HSEsol run on B8 aluminum arsenide, bismuth atom occupying an aluminum lattice site, 4.17% Bi finished: near-Fermi-level density of states (DOS, window half-width ≈ 0.4 eV) = 0.144 states/eV per atom
vdW-DF3-opt1 run on 1T-TiSe2 (P-3m1, #164), Au on the Ti site (Au_Ti), sublattice concentration 1/9 finished: near-Fermi-level density of states (DOS, window half-width ≈ 0.4 eV) = 0.437 states/eV per atom
HSE06 run on TiNbCSn (P-3m1, #164), neutral antisite Ti on the Nb sublattice (Ti_Nb), periodic cell with 32 atoms finished: near-Fermi-level density of states (DOS, window half-width ≈ 0.4 eV) = 0.387 states/eV per atom
rVV10 run on Hf2TiS2Se4 (P-3m1, #164), Nb on the Hf site (Nb_Hf), sublattice concentration 1/8 finished: near-Fermi-level density of states (DOS, window half-width ≈ 0.4 eV) = 0.396 states/eV per atom
PBEsol run on Cu3Au5 (Amm2, #38) finished: near-Fermi-level density of states (DOS, window half-width ≈ 0.4 eV) = 0.297 states/eV per atom, mixing energy relative to Cu and Au in the P63/mmc structure = -27.44 meV atom⁻¹
r2SCAN run on ordered Ta0.75Nb0.25W (Pmmm, #47), neutral Ta vacancy defect (Vac_Ta) (site 2 of 2), periodic cell with 32 atoms finished: near-Fermi-level density of states (DOS, window half-width ≈ 0.4 eV) = 0.764 states/eV per atom
HSE06 run on Ti3Hf2C2N3 (R-3m, #166), neutral H at an interstitial site (H_i), periodic cell with 40 atoms finished: near-Fermi-level density of states (DOS, window half-width ≈ 0.4 eV) = 0.252 states/eV per atom
MS-B86bl run on Sr2CaZn3Sn4 (P-4m2) finished: near-Fermi-level density of states (DOS, window half-width ≈ 0.4 eV) = 0.286 states/eV per atom
PBEsol run on Cr8N (P4_2/mnm, #136), neutral Cr vacancy defect (Vac_Cr) (14-fold site), periodic cell with 36 atoms (remark: doubtful: the cells may be in different spin or electronic states, so their differences needn't come from the stated change) finished: near-Fermi-level density of states (DOS, window half-width ≈ 0.4 eV) = 0.799 states/eV per atom
SOGGA run on CoIrF6 (R-3, #148), neutral antisite Co on the Ir sublattice (Co_Ir), periodic cell with 32 atoms finished: near-Fermi-level density of states (DOS, window half-width ≈ 0.4 eV) = 0.843 states/eV per atom, spin polarisation in the vicinity of the Fermi level = -58.21 %, total magnetization of the cell = 19.87 μ_B, largest atomic spin magnetic moment = 2.981 μ_B
HSE06 run on Ca2Ni2GaC (Immm, #71) finished: near-Fermi-level density of states (DOS, window half-width ≈ 0.4 eV) = 0.300 states/eV per atom
optB88-vdW run on Hf2CoCu3Al2 (P3m1, #156), neutral Hf vacancy defect (Vac_Hf) (8-fold site), periodic cell with 32 atoms finished: near-Fermi-level density of states (DOS, window half-width ≈ 0.4 eV) = 0.559 states/eV per atom
HSE06 run on Pd20Te7 (R-3), Au substituting for Pd (site 3 of 4), 1 in 20 finished: near-Fermi-level density of states (DOS, window half-width ≈ 0.4 eV) = 0.332 states/eV per atom
PBEsol run on Hf3ZrCo4Zn4 (Cm) finished: near-Fermi-level density of states (DOS, window half-width ≈ 0.4 eV) = 0.582 states/eV per atom, mixing energy relative to ZrCoZn and HfCoZn in the Cmcm structure = 0.695 meV atom⁻¹
BEEF-vdW run on HfZr3Al2C2 (P3m1, #156), F on the C site (F_C) (next to 6 Zr), sublattice concentration 1/8 finished: near-Fermi-level density of states (DOS, window half-width ≈ 0.4 eV) = 0.419 states/eV per atom
r2SCAN run on Ca4GaP (P4/mmm, #123) finished: near-Fermi-level density of states (DOS, window half-width ≈ 0.4 eV) = 0.398 states/eV per atom
SOGGA run on YAu2Si2 (I4/mmm, #139) finished: near-Fermi-level density of states (DOS, window half-width ≈ 0.4 eV) = 0.251 states/eV per atom
SCAN+rVV10 run on Pd2Ag2Al (I4/mmm, #139), neutral Ag vacancy defect (Vac_Ag), periodic cell with 25 atoms finished: near-Fermi-level density of states (DOS, window half-width ≈ 0.4 eV) = 0.246 states/eV per atom
MS-PBEl run on Hf4NiGe (I422, #97) finished: near-Fermi-level density of states (DOS, window half-width ≈ 0.4 eV) = 1.065 states/eV per atom
r²SCAN+D3(BJ) run on Mo2Re2S7Se (Pm, #6), neutral Mo vacancy defect (Vac_Mo) (next to 5 S and 1 Se), periodic cell with 24 atoms finished: near-Fermi-level density of states (DOS, window half-width ≈ 0.4 eV) = 0.461 states/eV per atom
HSE06 run on Ag9ZnIn2 (P4/mmm, #123) finished: near-Fermi-level density of states (DOS, window half-width ≈ 0.4 eV) = 0.254 states/eV per atom
PBEsol run on Mo3RuN4 (P-6m2, #187), Mn on the Mo site (Mn_Mo) (site 4 of 4), with 5.56% manganese finished: near-Fermi-level density of states (DOS, window half-width ≈ 0.4 eV) = 0.559 states/eV per atom, spin polarisation in the vicinity of the Fermi level = 3.95 %, largest atomic spin magnetic moment = 2.604 μ_B
r²SCAN+SOC run on Zr5AlSn3 (P6_3/mcm, #193), Si on the Al site (Si_Al), sublattice concentration 1/4 finished: near-Fermi-level density of states (DOS, window half-width ≈ 0.4 eV) = 0.611 states/eV per atom
PBEsol run on Ta2W2MoRu5 (P2/m, #10), Ni on the Ru site (Ni_Ru) (next to 2 Mo, 5 Ru, 2 Ta and 4 W), sublattice concentration 1/15 finished: near-Fermi-level density of states (DOS, window half-width ≈ 0.4 eV) = 0.657 states/eV per atom